DFT results

We ran r2SCAN+rVV10 on butanal adsorbed on W(110), with half a layer of O in threefold hollows (2×1) (coverage 0.88 per nm², intact) and found that its shortest C-W bond length between adsorbate and surface is 2.24 Å, its shortest O-W bond length between adsorbate and surface is 2.06 Å, its largest change in C-O bond length on adsorption is 0.252 Å, its largest change in C-H bond length on adsorption is -0.018 Å and its largest change in carbon-carbon bond length on adsorption is 0.014 Å.